Calculated properties

| formula | symmetry | functional | density [g/cm³] | energy above competing phases [meV/atom] |
|---|---|---|---|---|
| Li6CuFe2O10 | P-1 | r2SCAN+U | 2.90 | 223 |